Calculations on Mg1 Se1 Te1 Zn1 (space group R3m) (biaxial ε∥ = -0.8%, (0001) plane) with r²SCAN yield a strain energy per atom of 1.216 meV/atom and a half-trace of the in-plane stress tensor (compression negative) of -0.842 GPa.

Calculations on B2 YAu with PBEsol yield a bulk modulus B0 of 96 GPa.

Calculations on Ag1 Al1 Cu1 Te3 (space group P1) with r²SCAN yield a mean atomic volume of 28.6 A^3/atom.

Calculations on P2 Se1 V1 Y4 (space group P2/m) with AM05 yield a calculated band gap of 0.00 eV.

With SevenNet-0 (machine-learned potential), we obtain for C2 Ga1 S1 Zr4 (space group P-6m2) a bulk modulus B0 of 133 GPa.

Calculations on η-AuSn4 (space group Ccce) with SevenNet-l3i5 (machine-learned potential) (remark: without LO-TO splitting) yield a highest-frequency Γ mode without LO–TO splitting of 117 cm^-1.

Calculations on Li3 Nb1 Se1 Te3 (space group R3m) with WC yield an effective mass of electrons of 0.72 m_e.

Calculations on kesterite Cu2ZnGeTe4 (uniaxially strained by +2% along [100], zero transverse strain) with SevenNet-l3i5 (machine-learned potential) yield a strain energy per atom of 2.109 meV/atom and a uniaxial stress σ (positive in tension) of 1.194 GPa.

Calculations on Al3 As1 Ga1 N3 (space group P3m1) with HSE06 yield a mean atomic volume of 13.1 A^3/atom.

With SCAN+rVV10, we obtain for half-Heusler TiIrAs a mean atomic volume of 16.7 A^3/atom.

Calculations on Co2 P2 Zr1 (space group P-3m1) with r²SCAN yield a mean atomic volume of 13.9 A^3/atom.

Calculations on C40 vanadium disilicide (applied [11-20]–[1-100] shear of +2.25%) with LDA (VWN) yield a D(E) averaged from about 0.2 eV below to about 0.2 eV above EF of 0.582 states/eV per atom.

Calculations on Ti3Au (space group P4/mmm) (+2% biaxial strain in the (001) plane, other dimensions held) with PBEsol yield a lowest optical-branch frequency at the BZ center (negative for an imaginary mode) of 97.66 cm^-1.

With PBEsol, we obtain for B6N5P (space group Pmm2) a Voigt–Reuss–Hill shear modulus of 301.4 GPa, a modulus of elasticity (Hill average) of 687.9 GPa, a polycrystalline Poisson's ratio ν (Hill average) of 0.141, a calculated Vickers hardness (empirical relation) of 45.51 GPa, an aggregate compressional wave velocity VP of 14.54 km/s and an aggregate shear-wave velocity VS of 9.399 km/s.

With PBEsol, we obtain for Cs1 Na1 O4 Os1 (space group I-4) (remark: without LO-TO splitting) a highest-frequency Γ mode without LO–TO splitting of 888 cm^-1.

Calculations on MgZn2SeTe2 (space group Imm2) (+4.5% shear strain between [100] and [010]) with HSE06 yield a calculated band gap of 2.50 eV.